DFT results

With scalar-relativistic r2SCAN, we obtain for a homonuclear pair of neutral tin atoms in isolation (lowest-lying electronic state obtained) an E_HOMO at R = 0.8 Å of -2.04 eV, an E_HOMO at R = 0.9 Å of -2.19 eV, an E_HOMO at R = 1 Å of -5.18 eV, an E_HOMO at R = 1.1 Å of -6.86 eV, an E_HOMO at R = 1.2 Å of -6.98 eV and an E_HOMO at R = 1.3 Å of -6.63 eV.
With rev-vdW-DF2, we obtain for Ru(C6H6)(chd) adsorbed on Ru(0001) precovered with 7.5 NH per nm² (1.59 nm² cell, chd: 1,3-cyclohexadiene) (remark: this method missed its lab check on clean surfaces; it binds differently on the clean surface) an adsorption energy penalty vs. the clean surface (positive = weaker binding) of 0.92 eV.
Calculations on perovskite CaTiO3 with 2 N substituting for O and 1 O vacancy per 8 formula units (lowest-energy config. found, stress = 0, SG P1, pseudocubic a ≤ b ≤ c) with r2SCAN+rVV10 (remark: this method missed its lab check; the cell is polar, so this may be a frozen ferroelectric's response) yield a soft-mode wavenumber along a of 123 1/cm, a polar soft-mode frequency ω_SM along b of 104 1/cm, a wavenumber of the soft transverse optical phonon polarised along c of 63 1/cm, a soft-mode dielectric strength normalised to the sum over all polar phonons (E ∥ a) of 0.17, a fractional soft-mode contribution to ε_ion along b of 0.42 and a soft-mode fraction of the ionic dielectric constant along c of 0.71.
With HSE06-D3(BJ)//r2SCAN+rVV10 with a ωB97M-V cluster correction, we obtain for the reaction B2H6(g) → BH3* + BH3(g) (dissociative adsorption) at the two atoms of one dimer (bare Si and bare Si) on Br/Si(001)-(2×1), Br-covered everywhere but the reaction site (2.36 nm² surface cell) (remark: r2SCAN+rVV10 missed its lab check on barriers; the saddle covers only part of the step) an E_a (relative to the adsorbed state) of 0.38 eV, a saddle-point energy relative to the separated reactants of -0.10 eV and an overall reaction barrier, maximum energy rise from any state to a subsequent state, including product desorption of 0.38 eV.